Pb2Sn2SSe2Te (Pmm2, No. 25) / optB86b-vdW / mean atomic volume: 29 Å³ per atom